Formula & Symmetry & System & Theory & Remark & Result \\
\hline
Au3 Rh2 Y3 & - & thin film exposing the (10-10) face, approximately 12 Å thick, indexed in the unit cell of the ordered structure & HSE & - & density of states within about 0.2 eV of the Fermi level 0.337 states/eV per atom \\
triclinic Cd5 Hg2 S8 Zn1 & P1, No. 1 & neutral Hg on the Cd site (HgCd) (site 4 of 5), 32-atom supercell, referenced to the pure elements & vdW-DF-cx & doubtful: it includes the strain energy of another functional's geometry & defect formation energy 0.73 eV \\
orthorhombic Ag1 Hg1 I1 S1 & P2_12_12_1, No. 19 & - & HSEsol & - & calculated smallest direct gap 2.457 eV \\
tetragonal SnO & - & Si at the Sn position (SiSn), substituted fraction x = 1/16 & optB88-vdW & - & density of states within about 0.4 eV of the Fermi level 0.082 states/eV per atom \\
(001) orthorhombic La1 Mg2 Y2 surface & Cmcm, No. 63 & t_film = 8.2 Å & HSE & - & work function 3.35 eV \\
hexagonal Ge3 Sn1 & P-6m2, No. 187 & P at the Ge position (PGe) (site 4 of 6), substituted fraction x = 1/36 & SevenNet-0 (machine-learned potential) & - & substitution energy 0.04 eV \\
Ag5Cu4 & P-3m1 & (10-10) surface, 9.6 Å film & GAM & - & work function 4.11 eV \\
(001) tetragonal As1 Sc4 Se4 surface & I4/m, No. 87 & t_film = 10.8 Å & BEEF-vdW & - & calculated band gap 0.00 eV \\